First-principles data

An O atom (bonded to 1 In and 2 Ga; 2.96 Å from the defect) at an O vacancy holding one H (charge +1; as H on metal; the missing O was bonded to 2 In, 1 Ga and 1 Zn; nearest metals Ga at 1.8 Å, Zn at 2.2 Å, In at 2.6 Å, In at 2.8 Å and Ga at 3.3 Å) in amorphous InGaZnO4 cooled from the melt at 270 K/ps was studied in HSE06 on r2SCAN geometries (remark: such values missed their lab check; a learned potential made the glass), where its quadrupole coupling C_Q of ¹⁷O equals 5.85 MHz.